Calculated properties

acid dissociation [TaO(C$_{2}$HO$_{4}$)(C$_{2}$O$_{4}$)(H$_{2}$O)$_{2}$] ⇌ [Ta(C$_{2}$O$_{4}$)$_{2}$(OH)$_{2}$(H$_{2}$O)]⁻ + H⁺ in water, ligand, in any protonation state: oxalate
functional: DLPNO-CCSD(T)/CBS//B3LYP-D4 plus ωB97M-V/SMD solvation with no outer waters and a literature proton hydration energy
remark: the same calculation in ωB97M-V/SMD missed its lab check; the method's mean absolute error on like measurements is 4.4 log units
−log K$_{a}$ at 25 °C: -3.5

the aqueous equilibrium [Bi(C2H5NO2)(OH)(H2O)3]²⁺ ⇌ [Bi(C2H4NO2)(OH)(H2O)3]⁺ + H⁺, ligand, in any protonation state: glycinate
functional: PBE0-D3(BJ)/SMD//B3LYP-D4 with no outer waters and a literature proton hydration energy
remark: the same calculation in ωB97M-V/SMD missed its lab check; the method's mean absolute error on like measurements is 4.1 log units
−log K$_{a}$ at 25 °C: 1.2

dissociation step [Mg(H$_{3}$SiO$_{4}$)(H$_{2}$O)$_{5}$]⁺ = [Mg(H$_{3}$SiO$_{4}$)(OH)(H$_{2}$O)$_{4}$] + H⁺ (aqueous), ligand, in any protonation state: silicate
functional: ωB97M-V/SMD//B3LYP-D4 with no outer waters and a literature proton hydration energy
remark: this method missed its lab check; the method's mean absolute error on like measurements is 4.1 log units
−log K$_{a}$ at 25 °C: 11.4
standard Gibbs free energy change for the reaction at 25 °C: 65.2 kJ/mol

the aqueous equilibrium [Ta(C2O4)(OH)4]⁻ ⇌ [TaO(C2O4)(OH)3]²⁻ + H⁺, ligand, in any protonation state: oxalate
functional: ωB97M-V/SMD//B3LYP-D4 with 12 explicit outer waters
remark: this method missed its lab check; the method's mean absolute error on like measurements is 1.6 log units
−log K$_{a}$ at 25 °C: 8.3
standard Gibbs free energy change for the reaction at 25 °C: 47.3 kJ/mol

the aqueous equilibrium [Au(C3H3O4)(H2O)3]²⁺ ⇌ [Au(C3H3O4)(OH)(H2O)2]⁺ + H⁺, ligand, in any protonation state: malonate
functional: PBE0-D3(BJ)/SMD//B3LYP-D4 with no outer waters and a literature proton hydration energy
remark: the same calculation in ωB97M-V/SMD missed its lab check; the method's mean absolute error on like measurements is 4.1 log units
−log K$_{a}$ at 25 °C: -11.2

the aqueous equilibrium [Cd(SO4)(H2O)5] ⇌ [Cd(SO4)(OH)(H2O)3]⁻ + H2O + H⁺, ligand, in any protonation state: sulfate
functional: LC-ωPBE-D3(BJ)/SMD//B3LYP-D4 with no outer waters and a literature proton hydration energy
remark: the same calculation in ωB97M-V/SMD missed its lab check; the method's mean absolute error on like measurements is 4.1 log units
−log K$_{a}$ at 25 °C: 12.5

acid dissociation [Co(C$_{2}$H$_{4}$NO$_{2}$)(H$_{2}$O)$_{4}$]²⁺ ⇌ [Co(C$_{2}$H$_{4}$NO$_{2}$)(OH)(H$_{2}$O)$_{3}$]⁺ + H⁺ in water, ligand, in any protonation state: glycinate
functional: PBE0-D3(BJ)/SMD//B3LYP-D4 with no outer waters and a literature proton hydration energy
remark: the same calculation in ωB97M-V/SMD missed its lab check; the method's mean absolute error on like measurements is 4.1 log units
−log K$_{a}$ at 25 °C: 1.1

acid dissociation [TiO(H$_{3}$SiO$_{4}$)$_{2}$(H$_{2}$O)$_{3}$] ⇌ [Ti(H$_{3}$SiO$_{4}$)$_{2}$(OH)$_{3}$(H$_{2}$O)]⁻ + H⁺ in water, ligand, in any protonation state: silicate
functional: LC-ωPBE-D3(BJ)/SMD//B3LYP-D4 with no outer waters and a literature proton hydration energy
remark: the same calculation in ωB97M-V/SMD missed its lab check; the method's mean absolute error on like measurements is 4.1 log units
−log K$_{a}$ at 25 °C: 7.7

acid dissociation [Pd(C$_{3}$H$_{2}$O$_{4}$)(H$_{2}$O)$_{2}$] ⇌ [Pd(C$_{3}$H$_{2}$O$_{4}$)(OH)(H$_{2}$O)]⁻ + H⁺ in water, ligand, in any protonation state: malonate
functional: r2SCAN-D4/SMD//B3LYP-D4 with no outer waters and a literature proton hydration energy
remark: the same calculation in ωB97M-V/SMD missed its lab check; the method's mean absolute error on like measurements is 4.0 log units
−log K$_{a}$ at 25 °C: 5.1

dissociation step [Ru(CH$_{2}$N$_{5}$)(H$_{2}$O)$_{5}$]⁺ = [Ru(CH$_{2}$N$_{5}$)(OH)(H$_{2}$O)$_{4}$] + H⁺ (aqueous), ligand, in any protonation state: 5-aminotetrazolate
functional: PBE0-D3(BJ)/SMD//B3LYP-D4 with 12 explicit outer waters
remark: the same calculation in ωB97M-V/SMD missed its lab check; the method's mean absolute error on like measurements is 2.2 log units
−log K$_{a}$ at 25 °C: 6.7

reaction [Cr(C$_{2}$H$_{8}$N$_{2}$)(H$_{2}$O)$_{4}$]³⁺ ⇌ [Cr(C$_{2}$H$_{8}$N$_{2}$)(OH)(H$_{2}$O)$_{3}$]²⁺ + H⁺ in aqueous solution, ligand, in any protonation state: ethylenediamine
functional: PBE0-D3(BJ)/SMD//B3LYP-D4 with 12 explicit outer waters
remark: the same calculation in ωB97M-V/SMD missed its lab check; the method's mean absolute error on like measurements is 2.2 log units
−log K$_{a}$ at 25 °C: 0.8

Hg(SO$_{4}$)(H$_{2}$O)$_{5}$(aq) = Hg(SO$_{4}$)(OH)(H$_{2}$O)$_{2}$⁻ + 2 H$_{2}$O + H⁺, ligand, in any protonation state: sulfate
functional: r2SCAN-D4/SMD//B3LYP-D4 with no outer waters and a literature proton hydration energy
remark: the same calculation in ωB97M-V/SMD missed its lab check; the method's mean absolute error on like measurements is 4.0 log units
−log K$_{a}$ at 25 °C: -1.4

dissociation step [Pt(C$_{2}$H$_{3}$O$_{2}$)(H$_{2}$O)$_{3}$]⁺ = [Pt(C$_{2}$H$_{3}$O$_{2}$)(OH)(H$_{2}$O)$_{2}$] + H⁺ (aqueous), ligand, in any protonation state: acetate
functional: r2SCAN-D4/SMD//B3LYP-D4 with no outer waters and a literature proton hydration energy
remark: the same calculation in ωB97M-V/SMD missed its lab check; the method's mean absolute error on like measurements is 4.0 log units
−log K$_{a}$ at 25 °C: 1.6

the aqueous equilibrium [Ce(C10H13N2O8)(H2O)2] ⇌ [Ce(C10H12N2O8)(H2O)2]⁻ + H⁺, ligand, in any protonation state: ethylenediaminetetraacetate
functional: LC-ωPBE-D3(BJ)/SMD//B3LYP-D4 with no outer waters and a literature proton hydration energy
remark: the same calculation in ωB97M-V/SMD missed its lab check; the method's mean absolute error on like measurements is 4.1 log units
−log K$_{a}$ at 25 °C: 2.9

addition of H$_{2}$O to aqueous [Ca(C$_{2}$O$_{4}$)(H$_{2}$O)$_{6}$] with loss of H⁺ to form [Ca(C$_{2}$O$_{4}$)(OH)(H$_{2}$O)$_{6}$]⁻, ligand, in any protonation state: oxalate
functional: LC-ωPBE-D3(BJ)/SMD//B3LYP-D4 with no outer waters and a literature proton hydration energy
remark: the same calculation in ωB97M-V/SMD missed its lab check; the method's mean absolute error on like measurements is 4.1 log units
−log K$_{a}$ at 25 °C: 22.5

aqueous acid–base equilibrium [WO$_{2}$(C$_{2}$HO$_{4}$)(C$_{2}$H$_{2}$O$_{4}$)(OH)(H$_{2}$O)] ⇌ [WO$_{2}$(C$_{2}$HO$_{4}$)(C$_{2}$O$_{4}$)(H$_{2}$O)]⁻ + H⁺ + H$_{2}$O, ligand, in any protonation state: oxalate
functional: PBE0-D3(BJ)/SMD//B3LYP-D4 with no outer waters and a literature proton hydration energy
remark: the same calculation in ωB97M-V/SMD missed its lab check; the method's mean absolute error on like measurements is 4.1 log units
−log K$_{a}$ at 25 °C: -8.3